DFT results

LAK gives CdMo6Se8 (space group R-3, rhombohedral) (geometry optimized at the r²SCAN level) a ρλ along the a axis at constant λ of 51.6 ×10⁻¹⁶ Ω m², a c-axis ρ₀λ figure of merit in the constant-mean-free-path approximation of 41.7 ×10⁻¹⁶ Ω m² and a ρ×λ figure of merit (constant mean free path, from the isotropic average of the conductivity tensor) of 47.8 ×10⁻¹⁶ Ω m².